[PET-OMAD-S (machine-learned potential)] Ca2AgGe (Amm2): E_f = -0.45 eV per atom
[GGA-PBE] (100) eta2-AlCu surface, 6.0 Å thick: mean nearest-neighbor separation = 2.434 Å, extent of the slab's atomic coordinates along the surface normal = 4.705 Å, shortest interatomic distance = 2.396 Å
[r²SCAN] rhombohedral BiFeO3 (R3c), neutral Bi vacancy, 30-atom cell: total spin magnetic moment of the cell = 1 μ_B, largest on-site spin moment = 3.956 μ_B
[MACE-MPA-0 (machine-learned potential)] ScGaO₃ (Pnma): volume per atom = 10.4 Å^3/atom
[r²SCAN] (100) SnPb₂Se₂Te surface (Immm), 4.3 Å thick: VBM depth below vacuum = 4.15 eV
[LDA] Sn2Ge5C (Pm) (remark: doubtful: it includes the strain energy of another functional's geometry): E_f = 0.55 eV per atom
[HSE06@PBE] GeSi2N4 (P21/m), (010) surface, 5.9 Å film: calculated bandgap = 2.98 eV
[GGA-PBEsol] (110) NaSi₂N₃ surface (Cmc2₁), 9.5 Å thick: VBM depth below vacuum = 4.50 eV
[GGA-PBE] Co₂Cu (P-3m1), Zn-for-Co substitution, 1 in every 18 substituted (remark: doubtful: it includes the strain energy of another functional's geometry): energy of substitution = -0.07 eV
[PBEsol+D3(BJ)] ordered Ga₀.₂Al₀.₈As (Cm): calculated bandgap = 1.33 eV
[PET-OMat-S (machine-learned potential)] (010) ordered TaAs₀.₅P₀.₅ surface (Imm2), 6.8 Å thick: surface energy = 2.39 J m⁻²
[LDA] orthorhombic tridymite (SiO₂) (C222₁) (remark: doubtful: it includes the strain energy of another functional's geometry): E_f = -3.14 eV per atom; vs measured: SiO2 (α-tridymite): formation enthalpy = -909.06 kJ/mol (298 K)
[LDA] ordered MnSe₀.₅Te₀.₅ (P4mm): density of electronic states g(E) within roughly 0.2 eV on either side of the Fermi level = 0.683 states/eV per atom, average Fermi velocity = 2.648 10⁵ m/s, electron spin polarization in an energy window around EF = 47.54 %, largest on-site spin moment = 1.587 μ_B
[GGA-PBE] Mo2SiGe, (100) film, about 10 Å thick: cell parameter a = 4.935 Å, b-axis length = 4.942 Å, mean nearest-neighbor separation = 2.518 Å, thickness t measured between outermost atomic centres = 8.604 Å
[GGA-PBE] NiPt₇GeSi₇ (Pm): E_f = -0.62 eV per atom
[r²SCAN] (0001) ordered W₀.₈Mo₀.₂ surface (R-3m), 9.1 Å thick: calculated bandgap = 0.00 eV